First-principles data

| crystal | space group | case | theory | remark | result |
|---|---|---|---|---|---|
| CdCl2 | - | In_Cd in a sheet, 14.3% In | DFT (PBEsol) | doubtful | net spin magnetic moment per cell 1 μB; maximum local spin moment 0.385 μB |
| Li2BiNbO6 | R-3, No. 148 | Zr_Nb, 1 in 4 | DFT (PBEsol) | doubtful: the moment doesn't fit the electron count, so bands are partly filled on this k-mesh | net spin magnetic moment per cell 0.807 μB; maximum local spin moment 0.048 μB |
| SrSnO3 | R-3, No. 148 | Al_Sn, 1 in 6 | AM05 | - | net spin magnetic moment per cell 1 μB; maximum local spin moment 0.163 μB |
| W3MoS8 | P-6m2 | As substituting for S (site 1 of 4), 1 in 24 | rVV10 | doubtful | net spin magnetic moment per cell 0.213 μB; maximum local spin moment 0.025 μB |
| ordered Mg0.75Zn0.25O | Pm-3m, No. 221 | neutral V_Mg, 32-atom cell | DFT (PBEsol) | doubtful: the moment doesn't fit the electron count, so bands are partly filled on this k-mesh | net spin magnetic moment per cell 0.764 μB; maximum local spin moment 0.048 μB |
| GeS | - | Cl_S in a sheet, 1 in 16 | HSE03 | doubtful | net spin magnetic moment per cell 1 μB |
| GaAs | - | neutral V_As, 32-atom cell | DFT (PBE) | doubtful | net spin magnetic moment per cell 0.315 μB; maximum local spin moment 0.021 μB |
| Na4Li2MnBrCl7 | Pmm2, No. 25 | far pair | DFT (PBE) | - | net spin magnetic moment per cell 10 μB; maximum local spin moment 4.368 μB; pair binding energy (negative = bound) 0.013 eV |
| HfZr2TiO8 | Cmmm, No. 65 | P_O (next to 1 Hf and 2 Zr), 1 in 16 | vdW-DF-C09 | - | net spin magnetic moment per cell 1 μB; maximum local spin moment 0.583 μB |
| ScIn3Al2N6 | P3m1 | O substituting for N (next to 3 Al and 1 In), 1 in 24 | DFT (PBE) | doubtful: the moment doesn't fit the electron count, so bands are partly filled on this k-mesh | net spin magnetic moment per cell 0.546 μB; maximum local spin moment 0.014 μB |
| ordered Si0.5Ge2.5N4 | Pm, No. 6 | neutral V_Ge (site 3 of 5), 28-atom cell | AM05 | - | net spin magnetic moment per cell 4 μB; maximum local spin moment 0.618 μB |
| Li2InAlSe4 | I-4, No. 82 | Hg_Al, 1 in 4 | PBE+D3(BJ) | doubtful | net spin magnetic moment per cell 0.363 μB; maximum local spin moment 0.064 μB |
| TiSiC2 | Cm, No. 8 | As_C (site 8 of 8), 1 in 24 | DFT-LDA | doubtful: the moment doesn't fit the electron count, so bands are partly filled on this k-mesh | net spin magnetic moment per cell 0.900 μB; maximum local spin moment 0.175 μB |
| Li6CoCl8 | I4/mmm, No. 139 | Mg_Li, 1 in 12 | DFT (PBE) | - | net spin magnetic moment per cell 5 μB; maximum local spin moment 2.203 μB |
| LiF | - | neutral V_Li, 32-atom cell | DFT-LDA | - | net spin magnetic moment per cell 0.991 μB; maximum local spin moment 0.089 μB |
| LuScSi2O7 | C2, No. 5 | neutral Lu_i, 33-atom cell | r2SCAN+rVV10 | - | net spin magnetic moment per cell 1 μB; maximum local spin moment 0.161 μB |
| ordered In0.25Ga0.75As | Amm2, No. 38 | neutral V_As (next to 2 Ga and 2 In), 32-atom cell | r2SCAN+D3(BJ) | - | net spin magnetic moment per cell 0.956 μB; maximum local spin moment 0.082 μB |
| ordered WS0.75Se1.25 | P3m1, No. 156 | Bi_Se (site 3 of 5), 1 in 15 | DFT-LDA | doubtful | net spin magnetic moment per cell 0.356 μB; maximum local spin moment 0.114 μB |
| InAl6P7 | Cm, No. 8 | neutral V_P (site 5 of 7), 42-atom cell | DFT (PBE) | doubtful | net spin magnetic moment per cell 1 μB |
| Ba2ScTaO6 | Amm2, No. 38 | neutral Cu_i, 30-atom cell | RPBE | doubtful | net spin magnetic moment per cell 0.111 μB; maximum local spin moment 0.027 μB |
| W2Mo2S5Se3 | - | I_Se (site 2 of 3) in a sheet, 16.7% I | DFT (r2SCAN) | - | net spin magnetic moment per cell 1 μB; maximum local spin moment 0.720 μB |
| Si6GeC5 | P31m | Bi substituting for Si (site 2 of 3), 5.56% Bi | DFT (PBE) | doubtful: the moment doesn't fit the electron count, so bands are partly filled on this k-mesh | net spin magnetic moment per cell 0.775 μB; maximum local spin moment 0.097 μB |
| GaInAsSb | R3m | neutral In vacancy, 28-atom cell | DFT (PBEsol) | - | net spin magnetic moment per cell 0.947 μB; maximum local spin moment 0.454 μB |
| 3C-SiC | - | Ga_Si, 1 in 16 | mBJ | doubtful | net spin magnetic moment per cell 0.338 μB; maximum local spin moment 0.030 μB |